Calculated properties

According to DFT (PBEsol), Se at the P position (Se_P) in La4GePTe2 (P2/m, monoclinic) (1-in-4 replacement) has a density of states within about 0.4 eV of the Fermi energy of 0.366 states/eV per atom.
According to DFT (PBEsol), Hf substituting for Sc in ScGaAl (P-6m2) (1 in 12) has a density of states within about 0.4 eV of the Fermi energy of 0.359 states/eV per atom.
According to rev-vdW-DF2, SrIn5 (F-43m) has a density of states within about 0.4 eV of the Fermi energy of 0.572 states/eV per atom.
According to DFT-LDA, titanium trialuminide (I4/mmm, tetragonal) has a density of states within about 0.4 eV of the Fermi energy of 0.388 states/eV per atom.
According to DFT (PBEsol), Hf3Zr2C2N3 (R3m) has a density of states within about 0.4 eV of the Fermi energy of 0.247 states/eV per atom.
At the HISS level, Ga6Ni4Y (P-6m2, hexagonal) shows a density of states within about 0.4 eV of the Fermi energy of 0.272 states/eV per atom.
At the DFT-LDA level, a neutral vacant Y site (Va_Y) (20-fold site) in Al7Zn2Y3 (R-3m, rhombohedral) (supercell of 48 atoms) shows a density of states within about 0.4 eV of the Fermi energy of 0.344 states/eV per atom.
According to DFT-LDA, SnGa3Ag12 (P4/mmm, tetragonal) (remark: doubtful: the k-mesh, or the interpolation on it, may be too coarse) has a density of states within about 0.4 eV of the Fermi energy of 0.346 states/eV per atom.
At the HSE06 hybrid DFT level, a neutral Al interstitial (Al_i) in Al6Pd4Ca (P-6m2, hexagonal) (supercell of 33 atoms) shows a density of states within about 0.4 eV of the Fermi energy of 0.265 states/eV per atom.
At the BEEF-vdW level, InRh2Mn (P4/mmm, tetragonal) (at a (001) biaxial strain of -1%) shows a density of states within about 0.4 eV of the Fermi energy of 0.611 states/eV per atom, a spin polarisation in the vicinity of the Fermi level of 62.56 % and a largest single-site spin moment (m_max) of 3.566 μB.
According to r2SCAN+SOC, AlCu7Y2 (P-4m2, tetragonal) has a density of states within about 0.4 eV of the Fermi energy of 0.495 states/eV per atom.
At the HSEsol level, SnPd14Zr (P4/mmm, tetragonal) shows a density of states within about 0.4 eV of the Fermi energy of 0.622 states/eV per atom.